Relaxed structures from a DFT study of these cases:
- As on Ga's site with added H near the interface of Al2O3 on As-terminated In0.5Ga0.5As(001)
- As on Ga's site near the interface of Al2O3 on As-terminated In0.5Ga0.5As(001)

They can include metastable forms and reference structures, such as a clean host or a free molecule. Learned potentials proposed many of the starting structures, and made any amorphous part.

A periodic cell (Al58As57Ga23H4In24O81, charge +2), relaxed in r2SCAN:
247
Lattice="11.849 0 0 0 11.7451 0 -0.5169 -0.4714 31.2563" pbc="T T T"
As 0.897 0.71 0.213
As 4.138 4.707 0.236
As 7.965 2.067 0.264
As 8.094 7.728 0.255
As 10.616 4.817 0.421
H 5.25 5.721 0.46
As 0.642 6.48 0.534
As 3.433 9.326 0.643
As 9.571 9.687 0.657
In 11.772 2.728 1.563
In 5.758 8.709 1.565
Ga 2.608 11.442 1.607
In 5.694 2.909 1.701
Ga 8.497 -0.01 1.762
Ga 2.596 5.698 1.923
Ga 8.969 5.926 1.869
In 11.651 8.591 1.908
As 4.055 1.284 3.029
As 10.051 1.374 3.126
As 7.349 4.399 3.125
As 4.144 7.182 3.2
As 7.213 10.161 3.221
As 1.374 4.095 3.305
As 1.354 10.116 3.319
As 10.085 7.271 3.537
Ga 8.643 2.813 4.583
In 5.603 11.638 4.648
Ga 2.79 2.707 4.685
In 5.664 5.695 4.694
Ga 2.759 8.62 4.687
In 11.538 11.598 4.673
In 11.668 5.617 4.779
Ga 8.596 8.739 4.779
As 1.347 1.286 6.144
As 7.266 1.346 6.089
As 4.106 4.196 6.173
As 9.962 4.216 6.176
As 1.396 7.164 6.178
As 7.221 7.214 6.173
As 4.068 10.134 6.164
As 9.977 10.178 6.218
Ga 8.6 -0.096 7.613
In 11.582 2.747 7.619
In 5.696 2.755 7.633
Ga 2.727 5.68 7.608
Ga 8.604 5.74 7.597
In 11.6 8.641 7.6
Ga 2.691 11.58 7.611
In 5.643 8.67 7.66
As 4.063 1.3 9.093
As 9.946 1.33 9.129
As 1.342 4.23 9.078
As 7.243 4.28 9.097
As 4.049 7.151 9.106
As 9.966 7.201 9.076
As 1.329 10.129 9.088
As 7.252 10.173 9.095
In 11.579 -0.147 10.544
Ga 2.698 2.769 10.537
In 11.54 5.677 10.491
Ga 2.683 8.643 10.518
Ga 8.611 8.696 10.535
In 5.666 -0.127 10.58
Ga 8.572 2.821 10.563
In 5.62 5.688 10.591
As 1.253 7.186 11.944
As 1.339 1.329 12.027
As 9.979 4.22 12.031
As 7.22 7.21 11.989
As 4.108 10.068 11.991
As 9.97 10.174 12.032
As 7.15 1.429 12.107
As 4.038 4.183 12.108
Ga 8.628 -0.007 13.431
Ga 8.537 5.684 13.385
Ga 2.654 5.775 13.364
Ga 2.68 11.498 13.362
In 11.555 2.732 13.516
In 11.499 8.588 13.453
In 5.702 8.669 13.547
In 5.541 2.784 13.789
As 1.352 10.069 14.78
As 1.111 4.501 14.913
As 3.97 7.156 14.872
As 9.776 7.184 14.857
As 7.347 10.277 14.878
As 9.982 1.364 15.083
As 7.25 4.38 15.081
As 3.855 0.975 15.18
Ga 2.828 8.789 16.307
Ga 8.721 8.848 16.322
In -0.225 11.466 16.326
Ga 8.654 2.943 16.526
In 5.495 5.807 16.488
In 11.321 5.912 16.468
In 5.675 11.431 16.506
As 1.885 3.514 16.997
As 2.033 1.108 17.072
As 4.324 3.612 17.404
As 0.704 7.986 17.522
As 6.581 7.966 17.534
H 8.412 0.361 17.811
As 7.29 1.38 17.847
As 4.644 9.489 17.949
As 10.651 9.558 17.919
As 10.017 4.487 18.251
H 0.949 7.651 18.979
Al 3.09 4.019 19.398
O 0.141 1.952 19.712
O 9.69 -0.23 19.771
Al -0.028 3.765 19.798
O 1.506 4.727 19.841
O 6.936 5.89 19.813
Al 1.71 1.05 19.868
Al 6.988 7.851 19.92
Al 8.685 5.685 19.97
O 7.024 9.633 20.17
O 4.581 0.309 20.29
Al 7.528 1.762 20.293
O 2.873 2.412 20.269
Al 10.535 1.101 20.42
O 8.844 7.466 20.365
O 9.219 2.357 20.465
O 3.91 5.169 20.548
Al 8.42 10.684 20.55
O 6.081 2.772 20.699
Al 5.719 10.821 20.668
Al 4.504 1.907 20.805
Al 5.547 5.762 20.878
O 1.268 -0.196 20.987
O 7.202 0.164 21.006
Al 2.218 5.879 21.075
O 5.539 7.528 21.102
O 2.707 7.556 21.407
O 11.277 3.835 21.544
O 8.827 4.947 21.601
O 0.441 6.429 21.612
Al 9.922 8.199 21.625
O -0.255 8.922 21.768
O 9.174 9.811 21.892
Al 9.442 3.304 21.988
Al 4.22 8.334 22.022
O 4.821 10.044 22.042
O 10.778 0.927 22.152
Al 0.689 10.471 22.229
O 6.302 5.12 22.387
Al 1.136 7.914 22.369
O 4.364 2.7 22.465
Al 6.199 3.324 22.451
O 7.843 2.526 22.568
O 2.074 4.852 22.561
Al 0.244 5.011 22.615
Al 7.975 5.879 22.913
Al 2.814 3.368 23.02
O 9.336 7.16 22.984
O 1.959 9.48 22.987
Al -0.338 1.948 23.333
O 1.346 2.513 23.395
Al 9.73 10.593 23.351
Al 4.846 10.992 23.602
O 5.947 0.772 23.697
O 10.157 3.061 23.668
O 4.148 7.739 23.721
O 11.437 10.748 23.74
O 8.544 -0.027 23.979
Al 7.558 1.45 23.962
O 1.271 7.38 24.075
O 3.604 0.536 24.153
O 7.126 7.066 24.21
O 6.152 3.16 24.28
O -0.334 5.197 24.309
O 8.347 4.86 24.388
O 6.182 10.048 24.411
Al 4.718 1.931 24.499
Al 8.833 7.659 24.638
Al 2.607 8.627 24.551
O 9.073 9.396 24.595
O 3.347 3.331 24.733
Al 5.435 7.194 24.794
O 3.813 9.984 24.849
Al 10.011 4.345 24.919
O 0.008 1.4 24.997
Al 7.75 10.469 25.028
Al 6.722 4.612 25.122
Al -0.095 -0.295 25.345
Al 1.542 2.368 25.301
O 5.176 5.493 25.297
Al 0.862 6.159 25.3
Al 3.065 -0.299 25.695
O 7.957 1.642 25.767
Al 3.677 4.659 25.906
O 2.501 5.899 25.935
O 1.389 10.73 25.89
O 9.631 6.906 25.951
Al 5.354 9.847 26.024
O 2.514 1.29 26.325
O 5.02 1.936 26.294
O 1.006 3.652 26.31
O 5.374 8.091 26.327
O 2.288 8.442 26.315
O 10.354 0.012 26.443
O 9.903 3.459 26.444
Al 9.592 1.661 26.581
O 7.147 10.253 26.643
Al 6.637 2.291 26.783
O 6.864 4.058 26.761
O 0.339 6.728 26.893
O 4.444 11.095 26.909
O 11.18 9.237 27.245
Al 10.618 7.534 27.257
Al 1.174 9.547 27.327
O 3.574 3.847 27.503
Al 2.175 6.98 27.485
Al 3.553 2.026 27.586
Al 1.135 3.642 28.04
Al 10.674 10.814 27.971
Al 5.244 7.603 28.062
O 3.872 6.504 28.241
Al 9.735 3.69 28.306
Al 7.744 9.988 28.3
O 0.52 11.121 28.345
O 9.438 1.908 28.351
O 6.965 1.991 28.446
Al 6.796 4.825 28.359
O 6.629 6.562 28.418
O 8.472 8.43 28.351
O 1.908 2.119 28.66
O -0.465 4.083 28.732
O 1.711 5.292 28.728
O 1.805 8.44 28.654
O 9.106 11.094 28.722
Al 4.797 11.197 28.682
O 8.506 4.895 28.758
O 10.387 6.736 28.845
O 4.734 9.138 28.802
O 4.516 1.318 28.928
Al 3.658 4.887 29.025
Al 8.482 6.833 29.106
O 6.596 11.138 29.053
Al 8.062 0.78 29.232
O 3.016 11.03 29.215
O 5.48 4.08 29.253
Al 1.584 0.439 29.368
Al -0.055 5.715 29.391
Al 3.082 9.263 29.597
Al 5.734 2.336 29.724
H 9.496 9.431 30.492

A periodic cell (Al58As57Ga23H4In24O81, charge +2), relaxed in r2SCAN:
247
Lattice="11.849 0 0 0 11.7451 0 -0.5169 -0.4714 31.2563" pbc="T T T"
As 0.913 0.718 0.236
As 4.14 4.713 0.234
As 7.959 2.063 0.268
As 8.117 7.742 0.27
As 10.649 4.841 0.428
H 5.251 5.733 0.43
As 0.672 6.505 0.528
As 3.464 9.345 0.651
As 9.601 9.7 0.652
In 11.805 2.751 1.566
In 5.795 8.725 1.557
Ga 2.644 11.463 1.609
In 5.723 2.934 1.697
Ga 8.525 0.001 1.76
Ga 2.624 5.717 1.925
Ga 9.003 5.944 1.876
In 11.689 8.616 1.899
As 4.1 1.303 3.02
As 10.087 1.387 3.118
As 7.387 4.415 3.12
As 4.188 7.198 3.191
As 7.253 10.171 3.22
As 1.416 4.109 3.308
As 1.396 10.133 3.316
As 10.134 7.291 3.53
Ga 8.691 2.832 4.572
In 5.654 11.667 4.636
Ga 2.849 2.724 4.677
In 5.716 5.721 4.687
Ga 2.811 8.64 4.675
In 11.587 11.621 4.665
In 11.721 5.644 4.772
Ga 8.65 8.758 4.772
As 1.419 1.292 6.13
As 7.323 1.364 6.078
As 4.126 10.155 6.145
As 4.17 4.212 6.166
As 10.021 4.232 6.159
As 1.457 7.185 6.168
As 7.285 7.229 6.165
As 10.039 10.189 6.208
Ga 8.666 -0.08 7.591
In 5.769 2.779 7.628
In 11.67 2.776 7.58
Ga 2.798 5.707 7.591
Ga 8.675 5.757 7.584
In 5.718 8.708 7.632
In 11.668 8.66 7.596
Ga 2.759 11.587 7.609
As 4.142 1.309 9.079
As 10.049 1.34 9.069
As 1.411 4.264 9.05
As 7.335 4.296 9.09
As 4.13 7.192 9.07
As 10.039 7.213 9.071
As 1.406 10.127 9.095
As 7.333 10.186 9.081
In 11.64 -0.14 10.518
Ga 2.777 2.801 10.488
Ga 8.715 2.829 10.507
In 11.62 5.699 10.491
In 5.721 5.756 10.545
Ga 2.768 8.635 10.527
Ga 8.692 8.714 10.53
In 5.749 -0.119 10.566
As 1.374 1.39 11.961
As 7.352 1.404 12.016
As 4.136 4.237 12.012
As 10.077 4.228 12.03
As 1.35 7.158 11.968
As 7.316 7.236 12.001
As 4.179 10.087 11.987
As 10.066 10.169 12.032
Ga 2.731 -0.16 13.267
Ga 2.724 5.696 13.388
Ga 8.674 5.725 13.384
Ga 8.749 -0.019 13.458
In -0.208 2.756 13.547
In 5.825 2.908 13.52
In -0.2 8.639 13.456
In 5.764 8.673 13.553
As 4.19 1.22 14.762
As 1.416 10.217 14.778
As 4.002 7.148 14.86
As 9.987 7.142 14.864
As 7.415 10.283 14.884
As 7.36 4.424 15.049
As 10.088 1.361 15.133
As 1.345 4.283 15.069
Ga 2.864 8.856 16.231
As 2.791 2.522 16.319
Ga 8.793 8.787 16.303
In 5.68 -0.209 16.438
In 5.549 5.785 16.44
Ga 8.696 2.939 16.511
In 11.498 5.812 16.547
In -0.161 11.472 16.493
As 0.782 7.991 17.503
As 6.585 7.975 17.512
As 4.518 3.567 17.631
As 2.107 0.571 17.657
H 8.424 0.37 17.81
As 7.311 1.4 17.836
As 4.659 9.57 17.845
As 10.664 9.478 17.933
As 9.982 4.507 18.27
H 1.113 7.727 18.958
Al 3.019 3.961 19.423
O 9.636 -0.227 19.742
O 1.419 4.671 19.739
O 6.874 5.901 19.811
O 0.015 1.978 19.911
Al -0.157 3.766 19.881
Al 6.923 7.862 19.916
Al 1.579 1.071 20.017
Al 8.627 5.721 19.99
O 6.958 9.642 20.171
O 4.547 0.318 20.32
Al 7.459 1.778 20.298
O 2.791 2.437 20.407
O 8.775 7.497 20.394
Al 10.424 1.074 20.503
O 9.149 2.358 20.527
O 3.841 5.165 20.508
Al 8.364 10.685 20.519
O 6.021 2.79 20.717
Al 5.677 10.833 20.7
Al 4.452 1.909 20.835
Al 5.478 5.771 20.878
O 7.163 0.174 21.003
Al 2.143 5.85 21.029
O 5.463 7.538 21.083
O 1.163 -0.135 21.19
O 2.656 7.519 21.4
O 11.166 3.87 21.607
O 8.739 4.974 21.615
O 0.4 6.398 21.585
Al 9.863 8.246 21.66
O -0.286 8.902 21.818
O 9.15 9.874 21.875
Al 9.339 3.341 22.033
Al 4.15 8.331 22.031
O 4.765 10.039 22.052
O 10.546 0.783 22.275
Al 0.673 10.421 22.336
O 6.224 5.144 22.399
Al 1.099 7.869 22.377
O 4.325 2.685 22.504
Al 6.131 3.349 22.472
O 2.005 4.795 22.504
O 7.763 2.558 22.6
Al 0.192 5.017 22.642
Al 7.916 5.915 22.94
Al 2.726 3.306 22.984
O 9.302 7.17 22.988
O 1.96 9.415 23.008
Al 9.743 10.829 23.238
Al 11.411 1.881 23.372
O 1.247 2.467 23.386
Al 4.799 10.984 23.615
O 5.885 0.774 23.715
O 10.081 3.025 23.693
O 4.112 7.718 23.727
O 11.432 10.735 23.796
O 8.484 0.037 23.997
Al 7.477 1.49 24.001
O 1.237 7.321 24.078
O 3.543 0.521 24.159
O 7.099 7.097 24.209
O 6.096 3.162 24.305
O -0.393 5.181 24.329
O 8.295 4.862 24.396
O 6.154 10.049 24.403
Al 4.65 1.928 24.498
O 9.076 9.457 24.526
Al 8.823 7.732 24.625
Al 2.588 8.582 24.571
O 3.257 3.32 24.716
Al 5.41 7.195 24.797
Al 9.953 4.328 24.93
O 3.78 9.967 24.865
O -0.057 1.384 25.04
Al 7.742 10.473 24.99
Al 6.678 4.608 25.144
Al 1.485 2.357 25.306
O 5.135 5.493 25.299
Al 0.81 6.131 25.329
Al -0.14 -0.318 25.402
Al 3.028 -0.312 25.709
O 7.898 1.663 25.8
Al 3.628 4.645 25.892
O 9.588 6.955 25.946
O 1.358 10.724 25.93
O 2.458 5.888 25.951
Al 5.346 9.85 26.022
O 2.467 1.284 26.331
O 4.961 1.95 26.298
O 0.955 3.652 26.309
O 5.35 8.092 26.33
O 2.241 8.423 26.326
O 10.301 0.008 26.479
O 9.854 3.458 26.461
Al 9.538 1.657 26.601
O 7.141 10.252 26.62
Al 6.575 2.3 26.807
O 6.818 4.066 26.782
O 0.291 6.72 26.915
O 4.429 11.1 26.904
Al 10.57 7.547 27.266
O 11.149 9.242 27.267
Al 1.141 9.539 27.35
O 3.529 3.846 27.499
Al 2.137 6.968 27.5
Al 3.507 2.026 27.589
Al 1.099 3.644 28.039
Al 10.635 10.813 28.003
Al 5.213 7.605 28.064
O 3.842 6.505 28.247
Al 9.697 3.69 28.321
Al 7.716 9.992 28.285
O 9.394 1.91 28.372
Al 6.762 4.832 28.378
O 6.598 6.569 28.441
O 8.444 8.434 28.353
O 0.478 11.122 28.372
O 6.919 1.996 28.465
O 1.869 2.122 28.663
O 11.349 4.086 28.732
O 1.679 5.293 28.727
O 1.777 8.433 28.671
Al 4.765 11.198 28.677
O 8.471 4.896 28.78
O 4.707 9.141 28.8
O 9.068 11.092 28.752
O 4.474 1.319 28.934
O 10.348 6.739 28.854
Al 3.626 4.886 29.02
O 6.563 11.14 29.038
Al 8.451 6.841 29.117
Al 8.019 0.778 29.239
O 2.982 11.025 29.201
O 5.44 4.08 29.253
Al 1.557 0.441 29.373
Al -0.091 5.719 29.39
Al 3.061 9.262 29.6
Al 5.687 2.338 29.737
H 9.519 9.428 30.483

A periodic cell (Al58As57Ga23H4In24O81, charge +2), relaxed in r2SCAN:
247
Lattice="11.849 0 0 0 11.7451 0 -0.5169 -0.4714 31.2563" pbc="T T T"
As 0.922 0.736 0.25
As 7.957 2.071 0.249
As 4.151 4.732 0.237
As 8.131 7.763 0.269
As 10.691 4.895 0.433
H 5.264 5.756 0.397
As 0.714 6.559 0.525
As 9.622 9.721 0.641
As 3.485 9.373 0.65
In -0.012 2.791 1.562
In 5.82 8.756 1.552
Ga 2.674 11.494 1.609
In 5.751 2.966 1.699
Ga 8.55 0.028 1.754
Ga 2.654 5.758 1.93
Ga 9.033 5.981 1.881
In 11.716 8.66 1.901
As 4.135 1.333 3.024
As 10.116 1.422 3.109
As 7.423 4.446 3.119
As 4.224 7.234 3.193
As 7.286 10.199 3.219
As 1.45 4.148 3.31
As 1.432 10.168 3.321
As 10.17 7.327 3.532
In 5.7 -0.043 4.641
Ga 8.732 2.866 4.574
Ga 2.891 2.764 4.677
In 5.758 5.76 4.687
Ga 2.852 8.679 4.68
In 11.626 11.666 4.662
In 11.759 5.685 4.779
Ga 8.691 8.795 4.776
As 1.462 1.337 6.126
As 7.373 1.398 6.086
As 4.174 10.192 6.15
As 4.22 4.247 6.169
As 10.063 4.267 6.163
As 1.503 7.223 6.174
As 7.33 7.26 6.167
As 10.085 10.229 6.209
Ga 2.814 -0.102 7.602
Ga 8.723 -0.04 7.603
In 5.833 2.828 7.638
In 11.719 2.816 7.587
Ga 2.846 5.742 7.595
Ga 8.719 5.791 7.593
In -0.126 8.71 7.601
In 5.766 8.738 7.635
As 4.192 1.371 9.083
As 10.114 1.381 9.088
As 1.462 4.298 9.062
As 7.404 4.324 9.121
As 4.189 7.209 9.075
As 10.094 7.249 9.063
As 1.468 10.194 9.085
As 7.381 10.222 9.077
In -0.122 -0.073 10.541
Ga 2.842 2.86 10.517
In 11.66 5.73 10.494
Ga 2.83 8.69 10.492
Ga 8.753 8.754 10.516
In 5.812 -0.059 10.551
Ga 8.797 2.862 10.554
In 5.755 5.755 10.571
As 1.385 7.246 11.909
As 1.472 1.443 12.019
As 7.394 1.455 12.035
As 7.387 7.246 11.97
As 4.238 10.139 11.95
As 10.131 10.222 12.006
As 10.189 4.246 12.1
As 4.157 4.284 12.089
Ga 2.788 -0.17 13.3
Ga 8.848 0.052 13.439
Ga 8.718 5.742 13.388
Ga 2.729 5.847 13.378
In -0.178 8.664 13.436
In 5.868 8.748 13.474
In 5.804 2.862 13.586
In -0.017 2.829 13.676
As 4.349 1.031 14.842
As 4.043 7.329 14.772
As 1.411 10.241 14.766
As 7.624 10.217 14.824
As 10.018 7.165 14.86
As 7.383 4.396 15.042
As 10.16 1.448 15.149
As 1.444 4.596 15.179
In 5.603 5.904 16.236
Ga 8.885 8.761 16.333
Ga 2.888 8.958 16.253
In 5.962 11.387 16.385
In -0.145 -0.23 16.49
Ga 8.741 2.984 16.552
In 11.497 5.926 16.582
As 3.288 4.086 16.812
As 3.734 1.727 17.076
As 6.626 7.985 17.499
As 0.823 8.061 17.542
As 2.086 0.132 17.84
As 7.377 1.409 17.838
H 8.575 0.487 17.886
As 4.708 9.604 17.851
As 10.694 9.513 17.954
As 9.979 4.54 18.255
H 1.159 7.808 18.998
Al 2.842 3.987 19.227
O 9.611 -0.267 19.762
O 1.3 4.667 19.752
O 6.844 5.875 19.766
O -0.001 1.933 19.894
Al -0.228 3.716 19.882
Al 6.895 7.836 19.903
Al 1.567 0.999 20.013
Al 8.593 5.701 19.97
O 2.797 2.437 20.168
O 6.926 9.609 20.185
Al 7.432 1.772 20.319
O 3.786 5.13 20.304
O 4.49 0.304 20.372
O 8.74 7.47 20.393
Al 10.405 1.038 20.507
O 9.14 2.336 20.515
Al 8.323 10.659 20.528
O 5.966 2.79 20.654
Al 5.626 10.804 20.676
Al 4.393 1.923 20.774
Al 5.419 5.728 20.787
O 7.118 0.153 20.979
Al 2.094 5.824 20.979
O 5.409 7.493 21.036
O 1.136 -0.096 21.291
O 2.624 7.478 21.385
O 11.127 3.827 21.617
O 8.691 4.947 21.594
O 0.352 6.379 21.58
Al 9.834 8.222 21.655
O -0.316 8.884 21.817
O 9.114 9.845 21.88
Al 9.296 3.319 22.022
Al 4.12 8.291 22.011
O 4.729 9.998 22.037
O 10.501 0.759 22.282
O 6.155 5.125 22.338
O 4.247 2.694 22.434
Al 6.061 3.335 22.427
Al 1.067 7.838 22.369
Al 0.641 10.397 22.36
O 7.694 2.521 22.535
O 1.994 4.79 22.466
Al 0.168 4.991 22.627
Al 7.862 5.899 22.908
Al 2.695 3.322 23.01
O 9.264 7.14 22.976
O 1.929 9.378 23.004
Al 9.707 10.81 23.234
Al 11.373 1.875 23.356
O 1.202 2.499 23.393
Al 4.752 10.961 23.591
O 5.835 0.759 23.692
O 10.013 2.992 23.689
O 4.078 7.692 23.713
O 11.389 10.699 23.805
O 8.435 0.014 23.98
Al 7.431 1.469 23.967
O 1.206 7.286 24.07
O 3.501 0.505 24.15
O 7.057 7.076 24.182
O 6.045 3.146 24.262
O 11.425 5.147 24.313
O 8.243 4.838 24.363
O 6.11 10.036 24.389
Al 4.614 1.9 24.501
O 9.032 9.431 24.524
Al 8.785 7.704 24.61
Al 2.557 8.551 24.562
O 3.243 3.308 24.716
Al 5.375 7.176 24.783
Al 9.905 4.316 24.909
O 3.738 9.947 24.855
O -0.087 1.361 25.019
Al 7.698 10.45 24.977
Al 6.636 4.579 25.122
Al 1.44 2.339 25.305
O 5.103 5.475 25.29
Al 0.774 6.1 25.322
Al -0.176 -0.337 25.397
Al 2.991 -0.33 25.7
O 7.859 1.655 25.77
Al 3.602 4.633 25.896
O 2.424 5.867 25.945
O 9.552 6.922 25.931
O 1.323 10.713 25.933
Al 5.305 9.833 26.008
O 2.437 1.272 26.32
O 4.933 1.936 26.291
O 0.922 3.639 26.304
O 5.317 8.073 26.315
O 2.204 8.404 26.319
O 9.817 3.447 26.44
O 10.264 -0.005 26.467
Al 9.498 1.644 26.577
O 7.099 10.237 26.609
Al 6.547 2.281 26.797
O 6.788 4.048 26.764
O 0.256 6.7 26.902
O 4.395 11.088 26.89
Al 10.535 7.524 27.253
O 11.115 9.223 27.255
Al 1.107 9.521 27.346
O 3.497 3.829 27.497
Al 2.099 6.948 27.495
Al 3.473 2.01 27.586
Al 1.066 3.631 28.036
Al 5.181 7.587 28.05
Al 10.597 10.794 27.989
O 3.81 6.487 28.234
O 9.359 1.896 28.348
Al 9.665 3.675 28.297
O 8.415 8.419 28.334
Al 7.68 9.975 28.272
Al 6.734 4.817 28.362
O 6.567 6.554 28.437
O 0.435 11.106 28.374
O 6.888 1.975 28.452
O 1.836 2.106 28.652
O 11.314 4.068 28.724
O 1.645 5.274 28.726
O 1.746 8.417 28.667
O 9.032 11.075 28.738
Al 4.733 11.183 28.664
O 8.441 4.877 28.771
O 10.316 6.723 28.846
O 4.676 9.125 28.78
O 4.443 1.304 28.929
Al 3.597 4.872 29.017
O 6.53 11.124 29.03
Al 8.424 6.83 29.111
Al 7.989 0.762 29.226
O 5.413 4.061 29.236
O 2.947 11.009 29.177
Al 1.524 0.425 29.364
Al -0.135 5.696 29.406
Al 3.033 9.249 29.588
Al 5.662 2.323 29.728
H 9.544 9.438 30.471

A periodic cell (Al58As57Ga23H4In24O81, charge +1, net moment 1 μB), relaxed in r2SCAN:
247
Lattice="11.849 0 0 0 11.7451 0 -0.5169 -0.4714 31.2563" pbc="T T T"
As 0.908 0.731 0.221
As 4.138 4.718 0.223
As 7.956 2.076 0.26
As 8.107 7.744 0.257
As 10.641 4.842 0.41
H 5.25 5.736 0.425
As 0.664 6.508 0.515
As 3.453 9.351 0.642
As 9.589 9.703 0.646
In 11.794 2.757 1.561
In 5.779 8.727 1.558
Ga 2.632 11.469 1.602
In 5.712 2.937 1.694
Ga 8.516 0.006 1.756
Ga 2.615 5.723 1.914
Ga 8.992 5.945 1.861
In 11.676 8.617 1.893
As 4.085 1.308 3.01
As 10.076 1.392 3.112
As 7.376 4.421 3.111
As 4.173 7.201 3.188
As 7.238 10.178 3.211
As 1.404 4.119 3.296
As 1.38 10.139 3.304
As 10.119 7.29 3.518
Ga 8.676 2.836 4.57
In 5.636 11.671 4.634
Ga 2.833 2.732 4.671
In 5.702 5.721 4.686
Ga 2.79 8.648 4.671
In 11.572 11.624 4.666
In 11.705 5.646 4.771
Ga 8.635 8.757 4.764
As 1.401 1.306 6.119
As 7.303 1.37 6.07
As 4.1 10.167 6.136
As 4.151 4.214 6.159
As 10.002 4.237 6.153
As 1.434 7.195 6.16
As 7.266 7.234 6.155
As 10.019 10.189 6.198
Ga 8.643 -0.081 7.586
In 5.746 2.781 7.631
In 11.647 2.778 7.584
Ga 2.776 5.716 7.586
Ga 8.651 5.759 7.586
In 5.688 8.709 7.621
In 11.644 8.665 7.604
Ga 2.738 11.608 7.61
As 1.389 4.273 9.039
As 4.124 1.32 9.09
As 10.024 1.338 9.059
As 7.305 4.301 9.085
As 4.108 7.195 9.059
As 10.011 7.215 9.069
As 1.378 10.154 9.081
As 7.293 10.19 9.062
In 11.61 -0.13 10.534
Ga 2.756 2.826 10.5
Ga 8.681 2.819 10.502
In 11.597 5.698 10.497
Ga 2.747 8.664 10.502
Ga 8.636 8.71 10.521
In 5.729 -0.121 10.583
In 5.685 5.752 10.553
As 1.326 7.208 11.92
As 1.35 1.409 11.952
As 7.321 1.412 12.027
As 10.044 4.212 12.008
As 4.087 4.277 12.036
As 7.27 7.235 12.005
As 4.156 10.079 11.989
As 9.985 10.186 12.006
Ga 2.723 -0.135 13.257
Ga 8.631 5.695 13.372
Ga 2.678 5.795 13.4
In 11.544 8.617 13.39
Ga 8.695 -0.021 13.499
In 5.758 2.897 13.53
In -0.196 2.811 13.557
In 5.731 8.671 13.596
As 1.307 10.216 14.656
As 4.197 1.163 14.786
As 9.951 7.107 14.834
As 4.001 7.157 14.94
As 7.434 10.212 14.941
As 1.353 4.369 14.995
As 7.333 4.378 15.036
As 10.126 1.356 15.14
Ga 2.702 8.884 16.136
As 2.762 2.388 16.342
Ga 8.739 8.595 16.389
Ga 8.691 2.903 16.495
In 5.619 5.779 16.533
In 11.479 5.751 16.46
In -0.203 11.343 16.475
In 5.657 11.415 16.453
As 0.717 7.927 17.445
As 6.579 8.018 17.466
As 4.531 3.479 17.629
As 2.099 0.278 17.826
H 8.442 0.325 17.785
As 7.311 1.337 17.812
As 10.625 9.388 17.928
As 3.804 10.216 17.89
As 9.998 4.475 18.249
H 1.148 7.683 18.878
Al 3.045 3.945 19.397
O 9.669 -0.242 19.727
O 1.442 4.649 19.729
O 6.891 5.891 19.81
Al 6.933 7.866 19.838
O 0.07 1.93 19.885
Al -0.126 3.73 19.851
Al 8.645 5.724 19.958
Al 1.635 1.015 20.102
Al 7.494 1.758 20.248
O 6.952 9.656 20.152
O 4.604 0.333 20.37
O 2.808 2.427 20.428
O 8.793 7.494 20.39
Al 10.453 1.057 20.487
O 9.18 2.339 20.519
O 3.861 5.154 20.497
Al 8.391 10.667 20.49
O 6.085 2.791 20.711
Al 4.5 1.944 20.803
Al 5.733 10.857 20.762
Al 5.498 5.776 20.864
O 7.225 0.175 21.026
Al 2.164 5.837 21.009
O 5.468 7.543 21.054
O 1.198 -0.111 21.328
O 2.672 7.508 21.399
O 11.203 3.831 21.585
O 8.775 4.968 21.593
O 0.417 6.381 21.574
Al 9.878 8.238 21.648
O -0.268 8.888 21.837
O 9.166 9.867 21.863
Al 9.366 3.333 22.014
Al 4.171 8.322 22.019
O 4.785 10.035 22.065
O 10.557 0.759 22.267
O 6.252 5.149 22.393
Al 1.118 7.844 22.376
Al 0.683 10.392 22.387
O 4.369 2.698 22.488
Al 6.175 3.352 22.461
O 2.031 4.79 22.491
O 7.802 2.569 22.619
Al 0.216 4.992 22.621
Al 2.757 3.297 22.949
Al 7.947 5.909 22.914
O 9.321 7.165 22.983
O 1.978 9.389 23.026
Al 9.754 10.839 23.217
Al 11.443 1.865 23.344
O 1.274 2.47 23.369
Al 4.81 10.984 23.62
O 5.907 0.771 23.718
O 10.117 3.011 23.675
O 4.136 7.716 23.722
O 11.428 10.715 23.818
O 8.502 0.033 24.003
Al 7.499 1.488 23.997
O 1.264 7.293 24.077
O 3.563 0.526 24.157
O 7.118 7.081 24.21
O 6.118 3.166 24.301
O -0.373 5.167 24.311
O 8.326 4.858 24.38
O 6.166 10.047 24.403
Al 4.674 1.935 24.484
O 9.079 9.448 24.52
Al 8.837 7.724 24.616
Al 2.612 8.563 24.568
O 3.277 3.321 24.695
Al 5.432 7.196 24.792
Al 9.977 4.308 24.907
O 3.792 9.967 24.868
O -0.024 1.378 25.017
Al 7.755 10.468 24.987
Al 6.705 4.62 25.124
Al 1.509 2.364 25.281
O 5.154 5.494 25.293
Al 0.834 6.099 25.321
Al -0.127 -0.313 25.405
Al 3.041 -0.306 25.703
O 7.914 1.665 25.799
Al 3.652 4.642 25.875
O 2.486 5.888 25.949
O 9.597 6.96 25.947
O 1.373 10.731 25.934
Al 5.357 9.854 26.02
O 2.48 1.292 26.32
O 4.974 1.961 26.289
O 0.977 3.665 26.284
O 5.363 8.095 26.325
O 2.255 8.425 26.322
O 9.876 3.455 26.449
O 10.322 0.022 26.485
Al 9.546 1.661 26.602
O 7.15 10.262 26.62
Al 6.589 2.312 26.792
O 6.84 4.076 26.767
O 0.31 6.711 26.901
O 4.441 11.109 26.9
Al 10.597 7.544 27.248
O 11.162 9.244 27.262
Al 1.155 9.542 27.344
O 3.539 3.851 27.489
Al 2.155 6.969 27.491
Al 3.52 2.031 27.576
Al 1.117 3.654 28.019
Al 10.646 10.814 28.003
Al 5.228 7.612 28.059
O 3.857 6.513 28.246
Al 9.712 3.7 28.311
Al 7.721 10.006 28.285
O 9.402 1.922 28.371
Al 6.778 4.839 28.363
O 6.611 6.574 28.427
O 8.44 8.45 28.365
O 0.489 11.122 28.372
O 6.927 2.007 28.453
O 1.876 2.129 28.648
O 11.366 4.096 28.713
O 1.694 5.301 28.715
O 1.788 8.436 28.664
O 9.076 11.105 28.745
Al 4.774 11.209 28.672
O 8.486 4.906 28.765
O 10.361 6.749 28.84
O 4.718 9.148 28.793
O 4.482 1.329 28.927
Al 3.642 4.891 29.011
O 6.57 11.154 29.037
Al 8.462 6.85 29.107
Al 8.028 0.794 29.235
O 5.452 4.091 29.24
O 2.992 11.033 29.195
Al 1.564 0.449 29.365
Al -0.077 5.728 29.376
Al 3.07 9.269 29.593
Al 5.698 2.349 29.728
H 9.507 9.435 30.477
